{"compound": "BN", "space_group": "F-43m", "system": "C on B's site next to C on B's site, charge -1, spin 1/2, about C1 symmetry, nucleus: B with 4 N at 1.55 to 1.61 Å, 2.65 Å from the atom with the most spin", "method": "r2SCAN on HSE06 geometries", "remark": "this charge is never the stable one; the sign means little, as η is near 1", "quadrupole coupling eQVzz/h of ¹¹B [MHz]": 0.49}